We ran GGA-PBEsol on monoclinic TiNaRbO$_{3}$ (C2/c, no. 15) and found that its static dielectric constant is 10.7.

When LiIO3 (P63) is calculated with GGA-PBE, the static dielectric constant is 8.3. In the lab, it shows a static permittivity of 6.6 (for longitudinal-wave transducer element).

When scheelite-type lead tungstate (I4$_{1}$/a, no. 88) is calculated with GGA-PBEsol, the static dielectric constant is 21.9. Experimentally, it has a static permittivity of 21.4 (ceramic, microwave frequency).

We ran GGA-PBE on rhombohedral InScO$_{3}$ (R3c, no. 161) and found that its static dielectric constant is 17.7.